formula	space group	case	theory	remark	isotropic hyperfine coupling constant of ⁶⁷Zn [MHz]	axial hyperfine parameter b(⁶⁷Zn) (where A∥ = a + 2b) [MHz]
wurtzite ZnO	P63mc, No. 186	Cu_Zn-Li_Zn pair, charge 0, spin 1, about Cs symmetry, nucleus: Zn with 4 O at 1.95 to 2.04 Å, 3.23 Å from the atom with the most spin, mean of 2 alike	HSE06	the isotropic part lacks core polarization	-3.44	-0.48
α-Al2O3	R-3c, No. 167	F_O-Zn_Al pair, charge -1, spin 1/2, about C1 symmetry, nucleus: Zn with 3 O at 1.93 to 2.24 Å and 1 F at 2.06 Å, part of the defect and with the most spin	PBEsol on HSE06 geometries	this charge is never the stable one; the isotropic part lacks core polarization	455	5.97
ZnGaInO4	P2/m, No. 10	Li_Zn-F_i pair, Ga and Zn ordered in rows, charge +1, spin 3/2, about C1 symmetry, nucleus: Zn with 4 O at 1.94 to 1.98 Å, 4.22 Å from the atom with the most spin	DD-PBE0 on HSE06 geometries	the isotropic part lacks core polarization	-8.31	0.55